## Hf2WSi2Ge [Cmmm]
HSE06 results
average volume per atom: 16.6 Å³ per atom

## orthorhombic Ni4Hf3Si4 [Immm, no. 71]
vdW-DF2 results
average volume per atom: 14.9 Å³ per atom